First-principles data

Within transition-state theory on r²SCAN+rVV10, the reaction O-H* + Hf(NMe2)4 → O-Hf(NMe2)3* + HNMe2 (Hf(NMe2)4 = tetrakis(dimethylamido)hafnium) at a full inhibitor layer of pinacolborane (bound by HBpin + H* → BC6H12O2* + H2; 3.3 per nm²) on a-HfO<sub>2</sub> with an OH site density of 6.7 sites/nm² (1.19 nm² surface unit cell, gas-phase pressure of 10 Pa) (remark: not checked against measurements; from a constrained structure, not a true saddle; one patch of a glass that a learned potential made; the final products' energy is unknown; with estimated vibrations) is found to have a log10 of the site-normalized net reaction rate in s⁻¹ at 150 °C, with competing channels neglected of -73.6, a log10 of the site-normalized net reaction rate in s⁻¹ at 250 °C, with competing channels neglected of -60.5 and a log10 of the site-normalized net reaction rate in s⁻¹ at 350 °C, with competing channels neglected of -51.7.
Within optB88-vdW//r²SCAN+rVV10, dicobalt hexacarbonyl tert-butylacetylene adsorbed on bare TiN(100) (1.16 nm² cell) (remark: not checked against measurements; the adsorbed molecule has a nearly broken bond) is found to have an adsorption energy of the intact molecule, negative when bound of -2.51 eV.
Within rev-vdW-DF2//r²SCAN+rVV10, the reaction [C2H3O2]* + CoCp(CO)2 → [C2H3O2]Co(C5H5)(CO)* + CO (CoCp(CO)2 = dicarbonyl(cyclopentadienyl)cobalt) at a full inhibitor layer of acetic acid (bound by AcOH + OH* → C2H3O2* + H2O; 3.4 per nm²), less one molecule per cell, on amorphous SiO2 with 4.1 OH per nm² (1.45 nm² cell) (remark: not checked against measurements; a structure isn't fully relaxed; one patch of a glass that a learned potential made; the slab has a lower form) is found to have a reaction energy between isolated reactants and isolated products of 1.23 eV.